Formula & Symmetry & Theory & Remark & Result \\
\hline
K3Zn2TaTe6 & I4/mcm & r2SCAN+rVV10 & with most of the surface rearranged & average surface energy of the equilibrium crystal shape 0.26 J m-2; fraction of the Wulff shape covered by the predominant {hkl} family 69 %; ECS flatness 1; particle elongation (Gibbs–Wulff construction) 1.11; Wulff crystal sphericity 0.91; E_f of a 5 nm nanoparticle -0.661 eV atom⁻¹ \\
triclinic TaNiNdCaO6 & P-1 & r2SCAN+U & without LO-TO splitting & maximum zone-center phonon frequency (no LO-TO splitting) 777 cm-1 \\
orthorhombic TiNa4TeSe3 & Pnma & r2SCAN+rVV10 & - & ΔHf -1.2 eV atom⁻¹ \\
monoclinic Zr3AlSi2Se3 & P21/m & r2SCAN meta-GGA & - & shear modulus G 74 GPa; modulus of elasticity 180 GPa \\